{"formula": "bare TiN (100) substrate", "case": "surface Ti atom (bonded to 5 N, and to C of the adsorbate; level with the adsorbate-free surface's top heavy atom) beside intact adsorbed acetone, coverage 0.86 per nm²", "xc": "RPBE ΔSCF on r2SCAN+rVV10 geometries", "remark": "its lab check passed, but had no case like this; its calibration, in a metal, may not carry over", "core-level Ti 2p3/2 binding energy (from the Fermi level, calibrated to one measured line) [eV]": 454.91}
{"formula": "pristine (001) facet of C54-type TiSi₂", "case": "surface Ti atom (bonded to 7 Si, and to Cl of the adsorbate; 0.1 Å above the adsorbate-free surface's top heavy atom) beside reacted AlCl3 (inserted into a surface bond), coverage 0.64 per nm²", "xc": "PBEsol ΔSCF on r2SCAN+rVV10 geometries", "remark": "its lab check passed, but had no case like this; the thin slab distorts; the surface is metastable, as it has a lower form; its calibration, in a metal, may not carry over; other products may be lower", "core-level Ti 2p3/2 binding energy (from the Fermi level, calibrated to one measured line) [eV]": 453.97}